CdCl4Zn in P2/m, 2D sheet, 3 layers thick by PBE+D3(BJ) -> computed energy band gap 3.83 eV